RPBE//r2SCAN+rVV10 predicts that 4H-SiC(11-20), clean before adsorbing 18.6 Cl nm⁻² (1.07 nm² cell) (remark: a rebuilt layer, which a real surface needn't reach; r2SCAN+rVV10 missed its lab check on level shifts) has a vacuum level shift relative to the unmodified surface, referenced to the electrostatic potential deep in the slab of -0.05 eV.
harmonic transition-state theory on optB88-vdW//rev-vdW-DF2 predicts that the decomposition of adsorbed NbI5 to adsorbed NbI4 and adsorbed I on silicon-terminated NbSi2(10-12) with 13.7 preadsorbed silicon atoms per square nanometer (1.53 nm² cell) (remark: the same calculation in rev-vdW-DF2 missed its lab check on clean surfaces' barriers; the surface itself rearranges; the layer has a lower arrangement that the search missed; the barrier may be too high, as the path starts above the reactants' lowest state; no saddle was found on the path; may be too fast, as any rise to the separated fragments isn't counted) has a log₁₀ of the forward rate constant kf (s⁻¹) at 200 °C of 10.7, a log₁₀ of the forward rate constant kf (s⁻¹) at 300 °C of 11.3 and a log₁₀ of the forward rate constant kf (s⁻¹) at 400 °C of 11.8.
r2SCAN meta-GGA gives the Pd_Ge defect in alpha-quartz GeO2 (#152) (remark: the spin is unsure) an unpaired electron count at charge +4 of 2, an unpaired electron count at charge +3 of 3, an unpaired electron count at charge +1 of 1, an unpaired electron count at charge 0 of 2, an unpaired electron count at charge -1 of 1 and an unpaired electron count at charge -2 of 0.0.
PBE0-D3(BJ)//ωB97X-D3(BJ) gives the gas-phase insertion NiCl2 + SiCl2 → Ni(SiCl3)Cl (remark: the same calculation in ωB97M-V missed its lab check on transition metals' reaction enthalpies; an atom bridges the metal and another atom in the product) an enthalpy of reaction at 298 K of -138.2 kJ mol⁻¹.
transition-state theory on r2SCAN+rVV10 gives the etch step (*O)3SiH + HF(g) + H2O(g) → (*O)2SiHF + *OH + H2O(g) (HF breaking the Si-O back bond, with H2O as the proton's relay) on α-cristobalite SiO2(101) surface with 4.9 Si-H groups per nm² (1.63 nm² cell) (remark: this method missed its lab check on barriers) a log10 k (k in s⁻¹, reaction from the adsorbed state, 25 °C) of -1.6, a log10 k (k in s⁻¹, reaction from the adsorbed state, 250 °C) of 3.5 and a log10 k (k in s⁻¹, reaction from the adsorbed state, 600 °C) of 6.2.
rev-vdW-DF2 predicts that the sublimation 1/2 Zr2(C7H17N2O)2(OiPr)6(s) → ZrC16H38N2O4(g) (C7H17N2O has SMILES CN(C)CC([O-])CN(C)C) (molecular crystal, space group C2/c, 4 formula units per primitive cell, an ordered model of a disordered crystal) (remark: this method missed its lab check on differences between like compounds; this functional's sublimation energies depend on the pseudopotentials) has an E_sub (no ZPE or thermal corrections) of 174.5 kJ mol⁻¹ and a sublimation enthalpy at 298 K from the static energy with a −2RT correction of 169.6 kJ mol⁻¹.
HSE06 on r2SCAN+rVV10 geometries gives γ-polytype InSe (R3m) where Si occupies 3.12% of the In sites, dopant density 5.3 × 10²⁰ cm⁻³ (bulk layered crystal, periodic array of neutral dopants, site beside 3 Se and 1 In (in its layer's upper half, along z), at the undoped r2SCAN+rVV10 lattice, site symmetry 3m, no spin-orbit coupling) (remark: not checked against measurements; another form is close in energy, and other methods may prefer it) a number of conduction-band electrons per donor of 1.
r2SCAN meta-GGA predicts that Mn on B's site in BN (F-43m) (net spin 3 μB at charge +1 and 4 μB at charge 0, in a metastable form at charge +1) (remark: a lower electronic state was found; such values missed their lab check) has a Franck–Condon shift dFC in charge state +1, from the geometry of charge state 0 of 0.53 eV, a Huang–Rhys factor in charge state +1, starting from the geometry of charge state 0 of 7.3, an accepting-mode phonon energy ħΩ for charge state +1, along the +1/0 configuration coordinate of 60 meV, a Franck–Condon shift dFC in charge state 0, from the geometry of charge state +1 of 0.55 eV, a Huang–Rhys factor in charge state 0, starting from the geometry of charge state +1 of 7.3 and an accepting-mode phonon energy ħΩ for charge state 0, along the +1/0 configuration coordinate of 63 meV.
rev-vdW-DF2 predicts that solid Sm(C5H4SiMe3)3 (C5H4SiMe3 has SMILES C[Si](C)(C)c1cc[cH-]c1) (molecular crystal, space group Pbca, 8 formula units per primitive cell) has a density of 1.439 g cm⁻³, a lattice constant along the shortest cell axis of 8.211 Å, an intermediate lattice parameter of 21.922 Å and a longest lattice parameter of 28.841 Å.
ωB97M-V/SMD//B3LYP-D4 with no outer waters gives [Cu(C6H8N3O2)(H2O)4]⁺ in aqueous solution (octahedral, doublet, ligand bound by 1 amine N and 1 ring N, protonated at ring N; ligand, in any protonation state: L-histidinate) an IAO charge on Cu of 1.38 e, an intrinsic atomic orbital charge on the L-histidinate ligand of -0.56 e, an average IAO charge per water ligand of 0.04 e, a charge of the most positive hydrogen atom in the intrinsic atomic orbital basis of 0.436 e and a spin density condensed to the copper atom of 0.73.
RPBE//r2SCAN+rVV10 predicts that the reaction N(surface) + 3 HF(g) → 3 F(surface) + NH3(g) on rearranged form of amorphous Si3N4 with F and NH, after replacing 1.7 N per nm² by 3 F each (1.16 nm² cell) (remark: not checked against measurements; a rebuilt layer, which a real surface needn't reach; its edge-sharing tetrahedra may be unusually reactive; one patch of a glass that a learned potential made) has a mean energy change of the reaction on going from 0.9 nm⁻² to this coverage of -4.29 eV.
LAK ΔSCF on r2SCAN geometries gives an In atom (neighbours O at 2.01, 2.07, 2.12, 2.17 and 2.40 Å; nearest metal In at 2.93 Å; 2.29 Å from the defect) at an O vacancy (charge +2; the missing O was bonded to 3 In; nearest metals In at 2.3 Å, In at 2.3 Å, In at 2.4 Å, Zn at 3.1 Å and In at 3.6 Å) in amorphous indium zinc oxide with an atomic In:Zn ratio of 2:1 (remark: not checked against measurements; a learned potential made the glass; without the cell's charged background, about 0.2 eV higher per unit of positive charge) an In 3d core-level binding energy shift relative to the In average in the defect-free film of 0.08 eV.